Compound & Symmetry & Case & Theory & Remark & Result & measured \\
\hline
perovskite-type RbNbO3 & Amm2, orthorhombic & - & DFT-r2SCAN & - & constant-volume specific heat capacity at 298 K 0.440 kJ/(kg K) & - \\
BiOF & Pnma & at 300 K & r²SCAN+rVV10 & - & lattice contribution to the thermal conductivity 1.9 W m⁻¹ K⁻¹; isotopically pure lattice thermal conductivity 1.9 W m⁻¹ K⁻¹; lattice thermal conductivity including grain-boundary scattering (100 nm grains) 1.8 W m⁻¹ K⁻¹; lattice component of thermal diffusivity 0.75 mm²/s; volumetric heat capacity at constant volume 2.56 MJ/(m³ K); mode-heat-capacity-weighted average anharmonic linewidth as a percentage of frequency 5.3 & - \\
yttrium molybdenum oxide YMoO3 & Pnma, orthorhombic & at a temperature of 300 K & r²SCAN+U & - & ω at 50% κph accumulation (100 nm grains) 123 cm-1; ω at 90% κph accumulation (100 nm grains) 501 cm-1 & - \\
cesium niobium fluoride Cs2NbF6 & P-3m1, trigonal & - & DFT-r2SCAN & - & constant-volume specific heat capacity at 298 K 0.425 kJ/(kg K) & - \\
MoOF & P3m1, trigonal & - & r²SCAN+U+rVV10 and HSE06 & - & maximum longitudinal piezoelectric stress coefficient 0.28 C/m²; max. longitudinal piezo coefficient d 6.0 pC/N; maximum shear piezoelectric charge constant 8.1 pC/N; abs(dh) 5.8 pC/N; maximum longitudinal piezoelectric voltage coefficient g33* 152 mV m/N; largest squared thickness coupling factor 3.5 % & - \\
Ba3Se2S & C2/c, monoclinic & - & r²SCAN+rVV10 & without LO-TO splitting & highest optical phonon frequency at Γ 189 cm-1 & - \\
α-MoSi2 & I4/mmm & holes & r²SCAN with spin–orbit coupling & The undoped crystal's own electrons and holes change the coefficient by 10 μV/K or more up to 10²¹ per cm³ at 300 K, up to 10²¹ at 600 K and up to 10²¹ at 900 K, and the second set's often at heavier doping and lower temperature too. Those values hang on the overlap, and on giving electrons and holes the same relaxation time. HSE06 gives these bands no gap & Seebeck coefficient S at T = 300 K and doping concentration 1e+18 cm⁻³ 0 μV K⁻¹; Seebeck coefficient S at T = 300 K and doping concentration 1e+19 cm⁻³ 0 μV K⁻¹; Seebeck coefficient S at T = 300 K and doping concentration 1e+20 cm⁻³ 0 μV K⁻¹; Seebeck coefficient S at T = 300 K and doping concentration 1e+21 cm⁻³ 1 μV K⁻¹ & - \\
minrecordite (CaZn(CO3)2) & - & - & DFT-r2SCAN & - & clamped-ion dielectric permittivity ε(∞) 2.90; ionic dielectric constant 6.40; refr. index 1.70; birefringence 0.200; reflectance R (hν < Eg) 0.068; electronic contribution to the polarizability 9.93 Å³ per formula unit & refractive index = 1.55 (minrecordite, at 589 nm, along c) \\